| Crystal | Symmetry | System | Theory | Remark | Result | measured |
|---|---|---|---|---|---|---|
| trigonal La₉Fe₂Sn₃ | P-3m1 | - | DFT-r2SCAN | - | volume per atom 30 Å3/atom | - |
| hexagonal TaCo₃ | P6₃/mmc | - | SevenNet-0 (machine-learned potential) | - | C44 34.75 GPa; Poisson's ratio (Voigt–Reuss–Hill average) 0.403; vL (polycrystal) 4.712 km/s; polycrystalline shear wave velocity 1.901 km/s; elastic-constant Debye temperature TD 280.1 K | - |
| FeCo | Pnma | - | DFT-PBEsol | - | net magnetization 2.0 μB/atom | FeCo (CuZn type, Pm-3m): saturation moment per atom 2.35 μB (0 K, ordered state) |
| trigonal HfMoVS₆ | P312 | - | rev-vdW-DF2 | - | formation energy -1.1 eV/atom | - |
| C14 TaCo₂ | P6₃/mmc | +3.6% biaxial (10-10) strain at constant perpendicular cell length | MS-PBEl | - | calculated band gap 0.0 eV | - |
| SrMnSn | P4/nmm | - | DFT-HSE06 | - | calculated band gap 0.2 eV | - |
| hexagonal FeB₂ | P6/mmm | - | DFT-PBEsol | - | density of electronic states g(E) within roughly 0.2 eV on either side of the Fermi level 0.648 states/eV per atom; Fermi-surface average of vF 3.402 10⁵ m/s; electron spin polarization in an energy window around EF -46.91 %; Hill-averaged shear modulus GH 144.0 GPa; Hill Young's modulus EH 374.2 GPa; C11 588.6 GPa | - |
| TaNbInSi | P-3m1 | - | DFT-r2SCAN | without LO-TO splitting | ω_max(Γ) 446 cm^-1 | - |
| V2GaC | P63/mmc | +2.4% biaxial strain in the (10-10) plane | MACE-MPA-0 (machine-learned potential) | - | E_strained − E_unstrained 12.43 meV per atom; avg. in-plane stress (+ = tension) 6.643 GPa | - |
| Ba4AsS3 | Pm-3m | +3.6% biaxial strain in the (111) plane | vdW-DF-cx | - | density of electronic states g(E) within roughly 0.2 eV on either side of the Fermi level 0.553 states/eV per atom | - |
| Li2O | Pnma | at 8 GPa | DFT-HSE06 | - | calculated lowest direct bandgap 8.398 eV; harmonic mean of the directional hole effective masses 1.420 m0 | - |
| tetragonal BaCa₂NP | P4/mmm | - | HSE12s | - | calculated band gap 0.5 eV | - |